Simulation summary

crystal; symmetry; case; method; remark; result
Ru; P63/mmc; B interstitial at the (0001) I1 stacking fault; PBEsol on r2SCAN geometries; not checked against measurements; segregation energy for the most stable site in the planar fault, with negative values meaning binding -0.819 eV
SiC; P63mc; P_C at a triple Shockley stacking fault (3SSF) of type (5,3) on (0001), 4H polytype, Zhdanov notation read towards the Si face, charge state +1; HSE06 on r2SCAN geometries (VASP); "not checked against measurements; uncertain by about 0.01 eV from the potential step across the fault"; "energy change on moving the guest from a bulk cubic site on its lower-energy side of the polar fault to the site nearest the fault plane (negative if bound) 0.228 eV; energy change on moving the guest from a bulk cubic site on its lower-energy side of the polar fault to the lowest-energy site near the fault (negative if bound) 0.100 eV"
single F-for-Si substitution 0.6 Å under the mixed Co–Si termination of CoSi(100); -; off-site relaxation of F; r2SCAN+rVV10 on rescaled rev-vdW-DF2 geometries; "the same calculation in rev-vdW-DF2 missed its lab check on pure metals; the slab may have a lower magnetic state; metastable, as the impurity lies lower away from the site"; E_seg (vs. equivalent site 4.4 Å deep, negative when this site is preferred) -2.70 eV